rocksalt BaTe, (110) in-plane biaxial strain of +3% | PBEsol | density 5.054 g cm⁻³ | mean nearest-neighbor separation 3.490 Å | shortest Ba–neighbor distance in the first coordination shell 3.490 Å | longest Ba bond length in the first coordination shell 3.579 Å | out-of-plane strain ε⊥ for the (110) orientation -2.184 %; vs observed: unstrained BaTe (Fm-3m): density 5.13 g/cm³ (298 K)
Co9Ni2Ir intermetallic [P-62m, no. 189] | r²SCAN | density 10.55 g cm⁻³ | mean nearest-neighbor separation 2.466 Å | cell length a 4.332 Å | c lattice constant 8.137 Å | mean bond length at the Ni site for 12-fold coordination 2.513 Å | mean bond length at the Ir site for 12-fold coordination 2.522 Å
Cs2CoClF5 [I4mm, no. 107] | r²SCAN (remark: doubtful: the run may have ended in a false, metastable or unconverged electronic or spin state) | density 3.913 g cm⁻³ | mean nearest-neighbor separation 2.208 Å | cell length a 6.781 Å | c lattice constant 8.400 Å | average distance between each F atom and its closest neighbour 1.853 Å | average distance between each Cl atom and its closest neighbour 2.353 Å
AgPt [P4/nmm], 2 + 2 superlattice | r²SCAN | density 15.60 g cm⁻³ | mean nearest-neighbor separation 2.793 Å | cell length a 2.794 Å | c lattice constant 8.260 Å | mean bond length at the Ag site for 12-fold coordination 2.858 Å | mean bond length at the Pt site for 12-fold coordination 2.816 Å
rocksalt ScSe, (001) in-plane biaxial strain of +2% | r²SCAN | density 4.882 g cm⁻³ | mean nearest-neighbor separation 2.718 Å | shortest Sc–neighbor distance in the first coordination shell 2.718 Å | longest Sc bond length in the first coordination shell 2.785 Å | out-of-plane strain ε⊥ for the (001) orientation -0.451 %
ordered In0.8Al0.2N [I-4m2, no. 119] | HSE06 | density 6.456 g cm⁻³ | mean nearest-neighbor separation 2.085 Å | cell length a 3.430 Å | c lattice constant 24.33 Å | N-site bond length averaged over the 4 nearest neighbours 2.106 Å
titanium vanadium tungsten nitride TiVW2N2 [Imm2, no. 44] | r²SCAN | density 11.93 g cm⁻³ | mean nearest-neighbor separation 2.071 Å | cell length a 4.208 Å | lattice constant b 4.210 Å | c lattice constant 7.770 Å | W-site bond length averaged over the 3 nearest neighbours 2.101 Å
WRuIr2 intermetallic [I4/mmm, no. 139] | r²SCAN | density 19.36 g cm⁻³ | mean nearest-neighbor separation 2.725 Å | cell length a 3.854 Å | c lattice constant 7.729 Å | Ir-site bond length averaged over the 12 nearest neighbours 2.728 Å
GaAl2Bi3 [Pmn21] | r²SCAN | density 6.441 g cm⁻³ | mean nearest-neighbor separation 2.753 Å | cell length a 4.512 Å | lattice constant b 13.54 Å | c lattice constant 6.334 Å | Bi-site bond length averaged over the 4 nearest neighbours 2.757 Å
Sn3C3Si2 [P3m1, no. 156] | r²SCAN | density 5.548 g cm⁻³ | mean nearest-neighbor separation 2.182 Å | cell length a 3.549 Å | c lattice constant 12.30 Å | C-site bond length averaged over the 4 nearest neighbours 2.166 Å
hafnium gallium carbide Hf2GaC [R-3m, no. 166] | r²SCAN | density 11.29 g cm⁻³ | mean nearest-neighbor separation 2.429 Å | cell length a 3.277 Å | c lattice constant 20.80 Å | minimum nearest-neighbour distance for Ga 2.914 Å
zincblende MgSe [F-43m, no. 216], (001) in-plane biaxial strain of +1.2% | r²SCAN | density 3.253 g cm⁻³ | mean nearest-neighbor separation 2.578 Å | shortest Se–neighbor distance in the first coordination shell 2.578 Å | longest Se bond length in the first coordination shell 2.578 Å | out-of-plane strain ε⊥ for the (001) orientation -1.681 %; vs observed: unstrained MgSe (phase not stated): density 4.21 g/cm³